AuZr4C2As (space group P-6m2, no. 187), Mo substituting for Zr (site 2 of 2), sublattice concentration 1/16 by PBEsol -> substitution energy E_sub 1.35 eV
B2 CoAl (space group Pm-3m), Au substituting for Al, 1 in 16 by HSE06 (remark: doubtful: it includes the strain energy of another functional's geometry) -> substitution energy E_sub 2.97 eV
La6GeTe3S2 (space group C2/m, no. 12), P substituting for Te (site 2 of 2), sublattice concentration 1/9 by r2SCAN -> substitution energy E_sub 0.25 eV
Na2LiTlCl6 (space group R3), Ag substituting for Na (site 1 of 2), 1 in 6 by MS-B86bl (remark: doubtful: it includes the strain energy of another functional's geometry) -> substitution energy E_sub 3.10 eV
Ru5Si3 (space group Pbam, no. 55), Fe substituting for Ru (next to 7 Ru and 6 Si), sublattice concentration 1/20 by r2SCAN -> substitution energy E_sub 0.24 eV
HfY2P3 (space group P-3m1, no. 164), Sr substituting for Y, sublattice concentration 1/8 by HSE06 (remark: doubtful: it includes the strain energy of another functional's geometry) -> substitution energy E_sub 1.64 eV
TaYN2 (space group P6_3/mmc, no. 194), Lu substituting for Y, sublattice concentration 1/8 by r2SCAN -> substitution energy E_sub -0.30 eV
Al4In4P5Sb3 (space group Pm, no. 6), Si substituting for P (site 4 of 5), sublattice concentration 1/10 by LDA (remark: doubtful: it includes the strain energy of another functional's geometry) -> substitution energy E_sub 1.27 eV
Pt3Ge2 (space group Cmcm, no. 63), Zr substituting for Pt (10-fold site), sublattice concentration 1/18 by PBEsol -> substitution energy E_sub -0.70 eV
baddeleyite-type TaNO, Au substituting for Ta, sublattice concentration 1/8 by r2SCAN -> substitution energy E_sub 10.93 eV
Sn2Ge2Se3Te (space group Pm, no. 6), Sb substituting for Te (3-fold site), sublattice concentration 1/4 by r2SCAN (remark: doubtful: it includes the strain energy of another functional's geometry) -> substitution energy E_sub 1.12 eV
Al3In3As4Sb2 (space group Cm, no. 8), Pb substituting for In (next to 2 As and 2 Sb), sublattice concentration 1/9 by PBEsol+D3 (remark: doubtful: it includes the strain energy of another functional's geometry) -> substitution energy E_sub 1.00 eV